[DFT-HSE06] rutile SnO2, zinc substituting for tin adjacent to an interstitial hydrogen atom, charge 0, spin 1/2, about C1 symmetry: spin population summed over all H atoms = 0.00 electrons, spin population summed over all O atoms = 1.02 electrons, spin population summed over all Sn atoms = -0.01 electrons, spin population summed over all Zn atoms = 0.00 electrons
[PBEsol on HSE06 geometries] zinc-blende InP [F-43m], interstitial H, charge 0, spin 1/2, about C3v symmetry (remark: this charge is never the stable one): spin population summed over all H atoms = 0.10 electrons, spin population summed over all In atoms = 0.47 electrons, spin population summed over all P atoms = 0.42 electrons